First-principles data

As measured, ReO2 (phase not stated) has a formation enthalpy of -423 kJ/mol (298 K). At the PBE level, ReO2 (rhenium dioxide) [No. 225] shows a formation energy of -0.96 eV per atom.